Ge(SO4)(TeO3) (space group P3) | r2SCAN+rVV10 | volume 13 Å³/atom